Computed values

trigonal CNNb2 (P-3m1, #164), point defect Ta_Nb, +2% biaxial strain in the (0001) plane, 1/18 doping; GGA-PBEsol; substitution energy: 0.06 eV
3C-carborundum (F-43m, #216), point defect P_Si, 1-in-27 replacement; SevenNet-l3i5 (machine-learned potential); substitution energy: 0.68 eV
trigonal CHf2N2Ti (P3m1, #156), point defect F_C, 1-in-4 replacement; GGA-PBEsol (remark: doubtful); substitution energy: -1.54 eV
hexagonal tantalum(IV) selenide (P63/mmc, #194), point defect Bi_Ta, 1-in-8 replacement; MACE-MPA-0 (machine-learned potential) (remark: doubtful: it includes the strain energy of another functional's geometry); substitution energy: 3.21 eV